DFT results

Crystal  Symmetry  Functional  Absolute value of the nuclear quadrupole coupling constant of magnesium [MHz]  Highest zero-field quadrupole resonance frequency of the Mg nuclei [MHz]  Principal component of the electric field gradient at the gallium site [×10²¹ V/m²]  ηQ(Ga)  Absolute value of the nuclear quadrupole coupling constant of gallium [MHz]  Highest zero-field quadrupole resonance frequency of the Ga nuclei [MHz]
Ca1 Ga2 Mg1 Pt2  P3̄m1, trigonal  DFT (r2SCAN)  3.56  1.07  9.82  0.00  40.6  20.3